Computed values

1. GaAuSe$_2$ (R-3m): PET-OMAD-S (machine-learned potential) (remark: without LO-TO splitting) highest optical phonon frequency at Γ 269 cm^-1